Calculated properties

At the r2SCAN meta-GGA level, TbNiZn (Cmcm, No. 63) shows a mean atomic volume of 18.3 Å^3/atom.
According to r²SCAN+rVV10, AcS (Fm-3m, No. 225) has a mean atomic volume of 28.0 Å^3/atom.
At the r2SCAN meta-GGA level, ScRh4In4 (R-3m, No. 166) shows a mean atomic volume of 17.9 Å^3/atom.
At the r²SCAN+rVV10 level, ZnMo3S4 (P1, No. 1) shows a total magnetic moment per atom of 0.00 μB per atom.
At the r2SCAN meta-GGA level, ReRh2Ir (I4/mmm) shows a total magnetic moment per atom of 0.00 μB per atom.
At the r2SCAN meta-GGA level, BeGa2O4 (Fd-3m, No. 227) shows a calculated density of 5.62 g/cm3 and an atomization energy per atom of 5.22 eV atom⁻¹.
According to VASP (PBEsol), the B-containing Σ = 5 (310) CSL boundary in Pd has a grain boundary formation energy of 0.803 J/m2, a GB embrittlement potency of -0.296 eV per solute, a segregation energy of the least strongly bound solute atom of -0.417 eV and a grain boundary expansion of 0.598 Å.
At the r²SCAN+rVV10 level, the (10-1) surface of barium monouranate (BaUO4) (P21/c, No. 14) shows a surface energy of 0.91 J/m2.
At the r2SCAN meta-GGA level, Mg5Ni2Si4 (C2/m, No. 12) shows a calculated density of 3.24 g/cm3, a decomposition energy (negative if stable) of 112 meV/atom, an atomization energy per atom of 3.53 eV atom⁻¹ and a density of states at the Fermi energy of 0.43 per eV per atom.
According to Tsu-Esaki tunnelling with the PBEsol/HSE06 barrier and PBEsol band mass, the HfN/HfO2(2.4 nm)/SiO2(0.5 nm) MOS structure whose oxygen plane contains 3 C has a log10 gate leakage of -5.16 A/cm².
At the r2SCAN meta-GGA level, K2SnO3 (Pnma) shows a total magnetic moment per atom of 0.00 μB per atom.
According to PBEsol with the dimer method, GaAs (In knock-on, strain +2%) has an energy barrier for return of 0.216 eV.